{"formula": "C3Si", "sg": "P3m1", "xc": "r²SCAN", "volume [Å³/atom]": 8.1}
{"formula": "PbGe2SiO8", "sg": "Cmm2", "xc": "r²SCAN", "remark": "doubtful: it includes the strain energy of another functional's geometry", "energy of formation [eV/atom]": -1.74}